Task: estimate the PBE result for a (100) thin film of LiFeAs (about 8 Å thick, with Cd for the outermost Li).
Answer: avg. NN distance rNN 2.475 Å, distance between the outermost atomic planes 6.190 Å and substituent–host nearest-neighbor distance in the film 2.766 Å

Q: What does PBE give for the (001) surface of YNbO₄ [No. 13] (5.3 Å film)?
A: The avg. NN distance rNN is 1.933 Å, the separation of the film's two opposite outermost atomic planes is 4.598 Å and the minimum interatomic distance is 1.840 Å.

Q: What does PBE give for the (001) surface of IrO₂ [No. 136] (6.4 Å film)?
A: The avg. NN distance rNN is 1.917 Å, the separation of the film's two opposite outermost atomic planes is 4.837 Å and the minimum interatomic distance is 1.892 Å.

Q: What does PBEsol give for the (112̄0) surface of CdZn₂SeTe₂ [No. 156] (8.5 Å film)?
A: The avg. NN distance rNN is 2.532 Å, the separation of the film's two opposite outermost atomic planes is 7.432 Å and the minimum interatomic distance is 2.382 Å.

Task: estimate the PBEsol result for the (010) surface of Bi₂Sb₂S₃Te₃ [No. 8] (8.3 Å film).
Answer: avg. NN distance rNN 2.622 Å, separation of the film's two opposite outermost atomic planes 11.54 Å and minimum interatomic distance 2.441 Å

Task: estimate the r2SCAN result for the (100) surface of WMo [No. 12] (13.3 Å film).
Answer: avg. NN distance rNN 2.681 Å, separation of the film's two opposite outermost atomic planes 11.02 Å and minimum interatomic distance 2.640 Å

Task: estimate the LDA result for the (010) surface of InGa₂As₃ [No. 44] (6.1 Å film).
Answer: avg. NN distance rNN 2.464 Å, separation of the film's two opposite outermost atomic planes 4.709 Å and minimum interatomic distance 2.434 Å

Q: What does PBEsol give for the (010) surface of Ta₂WMo [No. 71] (6.9 Å film)?
A: The avg. NN distance rNN is 2.723 Å, the separation of the film's two opposite outermost atomic planes is 4.635 Å and the minimum interatomic distance is 2.689 Å.

Q: What does PBE give for the (010) surface of CoNiSi2 [Pmc21] (17.5 Å film)?
A: The avg. NN distance rNN is 2.264 Å, the separation of the film's two opposite outermost atomic planes is 16.49 Å and the minimum interatomic distance is 2.213 Å.

Task: estimate the r2SCAN result for the (100) surface of LaRhGe₃ [No. 107] (6.6 Å film).
Answer: avg. NN distance rNN 2.583 Å, separation of the film's two opposite outermost atomic planes 4.626 Å and minimum interatomic distance 2.361 Å

Task: estimate the PBEsol result for the (110) surface of rock-salt ScP [Fm-3m] (7.4 Å film).
Answer: avg. NN distance rNN 2.552 Å, separation of the film's two opposite outermost atomic planes 5.760 Å and minimum interatomic distance 2.505 Å

Task: estimate the PBEsol result for the (101̄0) surface of HfZr [No. 166] (4.5 Å film).
Answer: avg. NN distance rNN 2.942 Å, separation of the film's two opposite outermost atomic planes 2.731 Å and minimum interatomic distance 2.898 Å

Q: What does PBE give for the (001) surface of orthorhombic Ag₂SO₄ (15.3 Å film)?
A: The avg. NN distance rNN is 1.723 Å, the separation of the film's two opposite outermost atomic planes is 14.34 Å and the minimum interatomic distance is 1.487 Å.

Task: estimate the PBE result for a (010) thin film of TiPtSi₂ (about 9 Å thick (on the ordered crystal's own axes), with Al for the outermost Si).
Answer: avg. NN distance rNN 2.453 Å, distance between the outermost atomic planes 9.263 Å and substituent–host nearest-neighbor distance in the film 2.560 Å

Q: What does LDA give for the (010) surface of Ni₂GeSi [No. 11] (5.0 Å film)?
A: The avg. NN distance rNN is 2.241 Å, the separation of the film's two opposite outermost atomic planes is 3.420 Å and the minimum interatomic distance is 2.215 Å.

Q: What does PBE give for the (110) surface of NbNiSi [No. 216] (8.0 Å film)?
A: The avg. NN distance rNN is 2.395 Å, the separation of the film's two opposite outermost atomic planes is 6.197 Å and the minimum interatomic distance is 2.330 Å.

Task: estimate the PBE result for the (010) surface of ZrP2 [Pnma] (7.0 Å film).
Answer: avg. NN distance rNN 2.452 Å, separation of the film's two opposite outermost atomic planes 5.715 Å and minimum interatomic distance 2.257 Å

Task: estimate the PBE result for the (110) surface of TiMoSi₄ [No. 22] (6.1 Å film).
Answer: avg. NN distance rNN 2.448 Å, separation of the film's two opposite outermost atomic planes 5.559 Å and minimum interatomic distance 2.365 Å

Task: estimate the LDA result for the (112̄0) surface of NaSmS₂ [No. 166] (4.0 Å film).
Answer: avg. NN distance rNN 2.613 Å, separation of the film's two opposite outermost atomic planes 1.979 Å and minimum interatomic distance 2.591 Å

Q: What does PBE give for the (112̄0) surface of In₂GaAlN₄ [No. 156] (8.4 Å film)?
A: The avg. NN distance rNN is 1.954 Å, the separation of the film's two opposite outermost atomic planes is 7.142 Å and the minimum interatomic distance is 1.814 Å.

Q: What does PBEsol give for the (110) surface of CsCl-type YRh (7.2 Å film)?
A: The avg. NN distance rNN is 2.863 Å, the separation of the film's two opposite outermost atomic planes is 4.897 Å and the minimum interatomic distance is 2.787 Å.

Q: What does PBE give for a (10-10) film of PtTe2 (about 10 Å thick, with Se for the outermost Te)?
A: The avg. NN distance rNN is 2.628 Å, the distance between the outermost atomic planes is 8.658 Å and the substituent–host nearest-neighbor distance in the film is 2.574 Å.

Q: What does PBEsol give for the (110) surface of Sc₂InN₃ [No. 139] (4.5 Å film)?
A: The avg. NN distance rNN is 2.157 Å, the separation of the film's two opposite outermost atomic planes is 2.381 Å and the minimum interatomic distance is 2.105 Å.

Q: What does PBEsol give for the (110) surface of CoNi₂Cu₂ [No. 139] (7.0 Å film)?
A: The avg. NN distance rNN is 2.406 Å, the separation of the film's two opposite outermost atomic planes is 5.312 Å and the minimum interatomic distance is 2.356 Å.

Task: estimate the PBE result for the (110) surface of RuNiAl₃ [No. 107] (4.4 Å film).
Answer: avg. NN distance rNN 2.479 Å, separation of the film's two opposite outermost atomic planes 2.362 Å and minimum interatomic distance 2.445 Å

Task: estimate the PBE result for the (010) surface of CoFe [Cmmm] (8.1 Å film).
Answer: avg. NN distance rNN 2.411 Å, separation of the film's two opposite outermost atomic planes 6.179 Å and minimum interatomic distance 2.373 Å

Task: estimate the LDA result for the (010) surface of GeSi₂N₄ [No. 11] (5.9 Å film).
Answer: avg. NN distance rNN 1.686 Å, separation of the film's two opposite outermost atomic planes 4.934 Å and minimum interatomic distance 1.609 Å

Task: estimate the r2SCAN result for the (112̄0) surface of InGa₃As₂Sb₂ [No. 156] (6.4 Å film).
Answer: avg. NN distance rNN 2.524 Å, separation of the film's two opposite outermost atomic planes 5.182 Å and minimum interatomic distance 2.413 Å

Q: What does PBE give for the (001) surface of AlCu [No. 12] (13.0 Å film)?
A: The avg. NN distance rNN is 2.495 Å, the separation of the film's two opposite outermost atomic planes is 11.22 Å and the minimum interatomic distance is 2.442 Å.

Q: What does PBE+D3(BJ) give for a nanosheet of ScSb₃SeTe₅ [No. 8] (2 layers)?
A: The avg. NN distance rNN is 2.864 Å, the distance between the outermost atomic planes is 17.52 Å and the average spacing between adjacent layers is 10.02 Å.

Q: What does r2SCAN give for the (112̄0) surface of Na₂PtC₂ [No. 164] (6.8 Å film)?
A: The avg. NN distance rNN is 1.899 Å, the separation of the film's two opposite outermost atomic planes is 4.600 Å and the minimum interatomic distance is 1.269 Å.

Task: estimate the PBE+D3(BJ) result for a sheet of NiPS3 [C2/m] (1 layer) (remark: not the ground state).
Answer: avg. NN distance rNN 2.124 Å, distance between the outermost atomic planes 3.054 Å and cell parameter a 5.765 Å